Q: What does DFT-PBEsol give for In4Sb3Bi (Amm2)?
A: The calculated Eg is 0.00 eV.

Task: estimate the DD-r2SCANH result for Cu2ZnSiS2Se2 (Fmm2, #42) ((001) in-plane biaxial strain of -3%).
Answer: calculated Eg 2.30 eV

Q: What does DFT-HSE06 give for HfTiMnCo (P4mm, #99)?
A: The calculated Eg is 0.00 eV.

Task: estimate the AM05 result for Cs2ScInI4Br2 (P-1).
Answer: calculated Eg 1.94 eV

Q: What does DFT-HSE06 give for YCu4Ga2 (I4/mmm, #139)?
A: The calculated Eg is 0.00 eV.

Task: estimate the DFT-HSE06 result for BeMg3STe3 (R3m).
Answer: calculated Eg 2.68 eV

Q: What does DFT-HSE06 give for Sr6STeSe4 (C2/m)?
A: The calculated Eg is 2.94 eV.

Q: What does DFT-HSE06 give for GaB3N3As (P3m1) (remark: doubtful)?
A: The calculated Eg is 0.48 eV.